r2SCAN+rVV10 run on amorphous HfO2 with 6.7 OH per nm², reaction AlMe2(OiPr) → AlMe(OiPr)* + Me* (AlMe2(OiPr) = isopropoxodimethylaluminium), 1.19 nm² cell (remark: one patch of a glass that a learned potential made) finished: Al-O distance at the transition state (a bond that the reaction forms) = 1.83 Å, C-Hf distance at the transition state (a bond that the reaction forms) = 2.37 Å, Al-C distance at the transition state (a bond that the reaction breaks) = 2.62 Å, lower bound on the transition state's imaginary frequency = 114 cm-1
ωB97M-V//r2SCAN+rVV10 run on (100)-oriented β-ZrF4 surface, reaction Zr(C2H5)2* + 2 F* → Zr vacancy + ZrF2(C2H5)2(g) at a top Zr atom (originally bonded to 6 F), 1.54 nm² cell (remark: not checked against measurements) finished: desorption energy of the etch product = 3.61 eV
r2SCAN+rVV10//rev-vdW-DF2 run on splitting of Si(CH3)2* into co-products SiCH3* and CH3* on the (0001) face of ruthenium (remark: not checked against measurements) finished: reaction energy (each species adsorbed separately) = -0.61 eV
r2SCAN+rVV10 run on polar orthorhombic (Pca21) ZrO2 with Y on 6.25% of the cation sites and Nb on 6.25% of the cation sites, (001) film at 0% biaxial strain, one quasi-random Zr28Y2Nb2O64 cell, uniform polarization reversal through the tetragonal structure (remark: not checked against measurements) finished: switching barrier = 32.5 meV per formula unit, energy of the reversed state relative to the start, with the dopants left in place = -3.2 meV per formula unit, spontaneous polarization (half the charge switched along c) = 52.9 μC/cm²
rev-vdW-DF2 run on H2* + O* → OH* + H* on the silicon-terminated (112) surface of tetragonal WSi2 (remark: not checked against measurements; the surface itself rearranges) finished: reaction energy (each species adsorbed separately) = -0.95 eV
r2SCAN+rVV10 with PBEsol's Born charges and ε∞ run on perovskite-phase SrTiO3, (111) film at +3% biaxial strain, space group Cc, pseudocubic axes a ≤ b ≤ c, single domain at 0 K and fixed strain (remark: this method missed its lab check; the cell is polar, so this may be a frozen ferroelectric's response; omits the quantum motion that keeps real SrTiO3 non-polar) finished: lowest principal static permittivity = 48.6, middle principal static permittivity = 64.1, highest principal static permittivity = 157
r2SCAN+rVV10 run on amorphous Al2O3 with 7.2 OH per nm², MoO2Cl2 adsorbed on a full inhibitor layer of phenol (bound by phenol + OH* → C6H5O* + H2O; 3.6 per nm²), less one molecule per cell,, 1.11 nm² cell (remark: not checked against measurements; one patch of a glass that a learned potential made; the slab has a lower form) finished: molecular adsorption energy (negative if bound) = -1.07 eV
HSE06 on r2SCAN geometries run on amorphous In-Ga oxide (In:Ga = 1:1), O atom (neighbours Ga at 1.83 Å (which has 3 O), In at 2.14 Å (5 O), In at 2.21 Å (6 O); 2.89 Å from the defect) at an O vacancy (charge +1; the missing O was bonded to 3 Ga; nearest metals Ga at 1.9 Å, Ga at 2.1 Å, Ga at 2.3 Å, Ga at 3.3 Å and In at 3.4 Å) (remark: not checked against measurements; a learned potential made the glass; the structure isn't a minimum in HSE06; it may ionize in a larger cell; this form is never the stable one in HSE06) finished: isotropic ¹⁷O hyperfine coupling = -50.4 MHz, principal ¹⁷O hyperfine value (smallest in size) = -41.8 MHz, principal ¹⁷O hyperfine value (middle in size) = -42.5 MHz, principal ¹⁷O hyperfine value (largest in size) = -66.9 MHz
r2SCAN+rVV10 run on Si4O5N2 with an amorphous structure, reaction Si-N + H2O → Si-OH + H-N of one molecule with one Si-N bond, at one 1.73 Å bond picked as typical, with the attacked Si bonded to 2 O and 2 N, and the leaving N to 3 Si at angles of 107° and 129° to the bond, in the product (remark: a learned potential made the glass; the attacked bond doesn't fully break) finished: distance from the attacked Si to the leaving N = 1.91 Å, distance from the attacked Si to the molecule's O = 1.72 Å, distance from the molecule's O to the transferred H = 2.00 Å, distance from the leaving N to the transferred H = 1.05 Å
r2SCAN meta-GGA run on indium zinc oxide (amorphous, 5 In per 1 Zn), In atom (with a share of the trapped electrons; neighbours O at 2.15, 2.17, 2.24, 2.24 and 2.62 Å; nearest metal In at 2.76 Å; 2.96 Å from the defect) at interstitial H (charge -1; as a hydroxyl; nearest metals In at 2.5 Å, In at 2.6 Å, In at 2.6 Å, In at 2.7 Å and In at 3.0 Å) (remark: a learned potential made the glass; it may ionize in a larger cell; metals trap two of the electrons, and in HSE06 such forms are almost never as stable as charge +1; includes a lasting rearrangement of the glass) finished: gain of s electrons in the atom's sphere (relative to the same atom without the defect) = 0.08
ωB97M-V//ωB97X-D3(BJ) run on reaction SnH2Cl2(g) + e⁻ → SnHCl2(g) + H⁻(g) (remark: not checked against measurements) finished: thermochemical threshold energy at 0 K = 2.27 eV
B2GP-PLYP-D3(BJ)//ωB97X-D3(BJ) run on gas-phase dissociative ionization e⁻ + BCl2(dmae) → BCl(dmae) + Cl⁺ + 2 e⁻, dmae: 2-dimethylaminoethoxo (remark: not checked against measurements) finished: thermochemical threshold energy at 0 K = 17.98 eV
B2GP-PLYP-D3(BJ)//ωB97X-D3(BJ) run on cleavage of the NiF–OH bond in gas-phase NiF(OH) (remark: not checked against measurements) finished: bond dissociation energy at 0 K = 3.69 eV
PBEsol on r2SCAN geometries run on TiN(001)/amorphous ZrO2/TiN(001), model's 21 Zr atoms bonded to seven O in the amorphous ZrO2 in a stack (remark: atoms' shifts narrowly missed their lab check; one small model of the interface; the stack has a lower, rebuilt form; the shift's zero is unsure by a few tenths of an eV) finished: mean initial-state Zr 3d binding-energy shift (relative to the mean line 3 to 5.5 Å from the metal in the amorphous ZrO2) = 0.22 eV, lowest initial-state Zr 3d binding-energy shift (relative to the mean line 3 to 5.5 Å from the metal in the amorphous ZrO2) = -0.19 eV, highest initial-state Zr 3d binding-energy shift (relative to the mean line 3 to 5.5 Å from the metal in the amorphous ZrO2) = 0.91 eV
PBEsol on r2SCAN geometries run on platinum in Fm-3m, B interstitial at the (111) coherent twin boundary (remark: not checked against measurements) finished: segregation energy (on the lowest site in the fault, negative if bound) = -0.114 eV
ωB97M-V without VV10//ωB97X-D3(BJ) run on gaseous OEt, name: ethoxyl radical (remark: a structure keeps a stray imaginary mode) finished: dipole moment = 2.11 D
r2SCAN+rVV10//rev-vdW-DF2 run on reaction IrH(CO)3* + H* → Ir(CO)3* + H2* on the Al/Ir-terminated IrAl(110) surface (remark: the same calculation in rev-vdW-DF2 missed its lab check; only an estimate, as no saddle converged) finished: activation barrier from the separately adsorbed reactants = 1.37 eV
r2SCAN+rVV10 run on bare RuAl(110), surface Ru atom (bonded to 6 Al and 4 Ru, and to O of the adsorbate; level with the adsorbate-free surface's top heavy atom; one of 4 alike) beside reacted O3 (split into 3 × O (on Al and Ru)), coverage 1.00 per nm² (remark: other products may be lower) finished: shortest bond length Ru-Al = 2.50 Å, longest bond length Ru-Al = 2.82 Å, shortest bond length Ru-Ru = 2.89 Å, longest bond length Ru-Ru = 3.01 Å, bond length Ru-O (to the adsorbate) = 2.02 Å
HSE06 ΔSCF on r2SCAN+rVV10 geometries run on (0001) face of beta-Si3N4 bearing 6.0 NH2 and 6.0 NH species per square nanometre, C atom (in C7H14HfN3; bonded to H, 2 C and Hf; one of 5 alike) of the adsorbed product of the step N-Hf(C5H5)(NMe2)2* + N2H4 → N-Hf(C5H5)(NMe2)(NHNH2)* + HNMe2 (earlier: HfCp(NMe2)3 binds at N-H and loses NMe2 as HNMe2), coverage 0.67 per nm² (remark: not checked against measurements; the product may have lower forms) finished: core-level C 1s binding-energy shift (relative to C bonded to H, 2 C and Hf in gaseous HfCp(NMe2)3) = -0.87 eV
r2SCAN with semicore states run on a-InGaZnO4 (low density, 4.75 g/cc), In atom (bonded to 5 O at 2.09 to 2.31 Å), defect-free, quenched sample 2 (remark: such values missed their lab check, which had only other elements; a learned potential made the glass) finished: quadrupole coupling C_Q of ¹¹⁵In = -170 MHz
PBEsol on r2SCAN+rVV10 geometries run on a (100) superlattice of rutile TiO2 and SiO2, 5 and 1 cation planes in turn, stress-free, space group P2/m, the ideal rutile cell's axes (remark: not checked against measurements) finished: mean Born effective charge of O along a = -2.82 e, mean Born effective charge of O along b = -2.78 e, mean Born effective charge of O along c = -3.53 e
B2GP-PLYP-D3(BJ)//ωB97X-D3(BJ) run on the gas-phase dissociative electron attachment e⁻ + TaCl3(OH) → TaCl2(OH) + Cl⁻ (remark: not checked against measurements; a ground state's spin is unsure) finished: thermochemical threshold energy at 0 K = 0.80 eV
scalar-relativistic r2SCAN run on isolated Tc⁰–Te⁰ atom pair, lowest electronic state found, spin-unrestricted finished: net number of unpaired spins (0.35 Å apart) = 1, net number of unpaired spins (0.4 Å apart) = 3, net number of unpaired spins (0.45 Å apart) = 3, net number of unpaired spins (0.5 Å apart) = 5, net number of unpaired spins (0.6 Å apart) = 3, net number of unpaired spins (0.7 Å apart) = 1
RPBE on r2SCAN geometries run on dititanium nitride in P42/mnm, vacancy-mediated migration of ruthenium, on Ti's site, paired with a vacancy of Ti (remark: not checked against measurements) finished: solute-vacancy binding energy (positive if they attract) = 0.44 eV
PBE0-D3(BJ)//ωB97X-D3(BJ) run on Cl⁺ fragment ion production via e⁻ + SbCl5 → SbCl4 + Cl⁺ + 2e⁻ in the gas phase (remark: not checked against measurements) finished: thermochemical threshold energy at 0 K = 15.29 eV
LDA on rescaled PBEsol geometries run on Mo in Im-3m, (5 5 -2) surface, unreconstructed, vicinal to (110) (remark: not checked against measurements) finished: surface energy = 3.47 J/m²
HSE06-D3(BJ)//r2SCAN+rVV10 run on clean (001) surface of silicon with 2×1 periodicity, reaction SnH4(g) → SnH3* + H* (dissociative adsorption) at the two atoms of one dimer (bare Ge and bare Ge), 2.36 nm² cell (remark: not checked against measurements) finished: adsorption energy before reaction (negative if bound) = -0.70 eV, reaction energy (from the separated reactants to the product) = -2.12 eV
HSE06 hybrid DFT run on V_O defect in the interface region of a-Al2O3 on a-SiO2, 4.1 Å into the amorphous Al2O3 from interface 2, at a site bonded to 3 Al (remark: one site in one model; a metastable level; includes a wider rearrangement of the stack; the carrier is trapped on other atoms nearby; this method missed its lab check; includes rebonding) finished: vertical level above valence band of amorphous Al2O3 (charge +1 to 0) = 5.90 eV, relaxation energy after the vertical transition (charge +1 to 0) = 1.84 eV, vertical level above valence band of amorphous Al2O3 (charge 0 to +1) = 1.09 eV, relaxation energy after the vertical transition (charge 0 to +1) = 2.97 eV, mass-weighted displacement ΔQ between the charge states (+1/0) = 22.4 amu^½ Å
HSE06 ΔSCF on r2SCAN+rVV10 geometries run on SiO2(101) (α-cristobalite, OSiMe3: 2.4 nm⁻², OH: 2.4 nm⁻²), F atom (in C4F6; bonded to C; F-C 1.38 Å; one of 3 alike) of reacted hexafluorobutadiene (turned into C5H3F6 (with CH3 from the slab, on Si)), coverage 0.61 per nm² (remark: its lab check passed, but had no case like this; one of several forms of this termination; other products may be lower) finished: core-level F 1s binding energy (from the vacuum level of the adsorbate-free surface, calibrated to one measured line) = 691.67 eV
ωB97M-V//ωB97X-D3(BJ) run on gaseous Sn(OtBu)4, name: tetrakis(tert-butoxo)tin finished: change in the cation's energy on relaxing from the neutral's geometry (the cation is rearranged) = -1.07 eV
HSE06 on r2SCAN geometries run on amorphous oxide with a metal composition of In:Ga:Zn = 1:1:2, O atom (bonded to 2 Ga and 1 Zn; 3.75 Å from the defect) at an O vacancy holding one H (charge -1; as H on metal; the missing O was bonded to 2 Ga and 1 Zn; nearest metals Ga at 1.6 Å, Zn at 2.0 Å, In at 3.0 Å, Zn at 3.2 Å and Zn at 3.4 Å) (remark: such values missed their lab check; a learned potential made the glass; it may ionize in a larger cell; metals trap two of the electrons, and in HSE06 such forms are almost never as stable as charge +1; includes a lasting rearrangement of the glass; the sign means little, as η is near 1) finished: quadrupole coupling C_Q of ¹⁷O = 5.37 MHz
r2SCAN+rVV10//rev-vdW-DF2 run on CHCCHCO* dissociation to CCCHCO* + H* at the (0001) surface of cobalt (remark: the same calculation in rev-vdW-DF2 missed its lab check; its magnetic state may differ from rev-vdW-DF2's) finished: activation barrier from the adsorbed reactant = 1.30 eV, energy of the transition state relative to the gas-phase reactant = -2.72 eV